DFT results

DFT (r2SCAN) gives strontium nitride (space group R-3c, #167) a shortest Sr–N bond length of 2.58 angstrom.

r2SCAN+rVV10 gives KBiP2S7 (space group P21/c, #14) an electron DOS effective mass of 2.8 m_0, a 300 K effective density of conduction-band states NC of 1.2e+20 cm⁻³, an energy distance from the lowest conduction band to the next of 0.00 eV, an effective mass of holes of 4.3 m_0, a valence-band density-of-states effective mass of 7.1 m_0 and a valence-band effective DOS at 300 K of 4.8e+20 cm⁻³.

DFT (r2SCAN) predicts that Na2MnVSe4 (space group P2/m, #10) has a magnitude of the V quadrupole coupling constant of 5.74 MHz and a highest nuclear quadrupole resonance frequency of vanadium of 1.12 MHz.

r2SCAN+rVV10 predicts that 1T-NbS2 (space group P-3m1) has a wavelength of the reflectance dip of 410 nm and a reflectivity at the dip of 19 %.

DFT (r2SCAN) predicts that Ti2MnIr (space group P4/mmm, #123) has a single-crystal elastic constant C11 of 374 GPa, a single-crystal elastic constant C12 of 166 GPa, a single-crystal elastic constant C13 of 134 GPa, a single-crystal elastic constant C33 of 413 GPa, a single-crystal elastic constant C44 of 106 GPa and a single-crystal elastic constant C66 of 150 GPa.

DFT (r2SCAN) gives Zr2Cr4Si5 (space group Ibam, #72) a compression modulus of 125 GPa.

DFT (r2SCAN) predicts that DyNiGe3 (space group Cmmm) has a shortest Ni–Ge bond length of 2.28 angstrom and a shortest Dy–Ge bond length of 3.05 angstrom.

DFT (r2SCAN) gives Sr3Zn2Ga4 (space group P-6m2, #187) an absorptive part ε2 of the interband dielectric function averaged from 800 to 2500 nm of 21.

r2SCAN + spin-orbit coupling gives Na4Ca2SiP4 (space group Cc, #9) a spin-splitting energy ΔE (VB) of 0.00 meV and a spin splitting of the conduction band of 0.00 meV.

DFT (r2SCAN) gives CoNi2 (space group C2/m, #12) a total magnetic moment per atom of 1.09 Bohr magnetons per atom.

DFT (r2SCAN) gives Y2RhGeSi (space group C2/m) an ωp of 2.81 eV, a root-mean-square Fermi velocity of 3.88 ×10⁵ m/s, a product of resistivity and mean free path of 26.2 ×10⁻¹⁶ Ω m², a lowest free-carrier plasma energy of 2.38 eV, a maximum Drude plasma frequency of 3.35 eV and a resistivity–mean free path product along the best axis of 21.2 ×10⁻¹⁶ Ω m².

DFT (r2SCAN) gives Mg4Sc3S8 (space group C2/m, #12) a CIELAB lightness L* of 49, an a* coordinate in CIELAB color space of -1, a b* (CIELAB color) of -7 and a metric chroma C*ab of 8.

DFT (r2SCAN) predicts that LiS2 (space group P21/c, #14) has an enthalpy of formation of -0.72 eV atom⁻¹.

DFT (r2SCAN) predicts that YPd4Au (space group F-43m, #216) has a bare Drude plasma energy of 4.70 eV, a lowest plasmon frequency of 9.30 eV, a plasmonic figure of merit −ε′/ε″ at 633 nm of 0.18, a percentage of solar radiation absorbed by an opaque slab of 38 %, a visible light transmittance of a 10 nm film of 22 % and an absorptive part ε2 of the interband dielectric function averaged from 800 to 2500 nm of 36.

r2SCAN+rVV10 predicts that Tl2TcOF5 (space group Fmm2) has a Tc spin moment magnitude (with SOC) of 0.93 μ_B and a net spin magnetic moment including spin–orbit interaction of 1.99 μB per formula unit.

DFT (r2SCAN) gives Ba4Sr4Ca3 (space group C2/m, #12) an ωp of 1.27 eV, a root-mean-square Fermi velocity of 2.19 ×10⁵ m/s, a product of resistivity and mean free path of 76.0 ×10⁻¹⁶ Ω m², a lowest free-carrier plasma energy of 0.97 eV, a maximum Drude plasma frequency of 1.50 eV and a resistivity–mean free path product along the best axis of 57.4 ×10⁻¹⁶ Ω m².